When C12H13N5O2 (P-1) is calculated with HSE, the computed energy gap is 2.76 eV.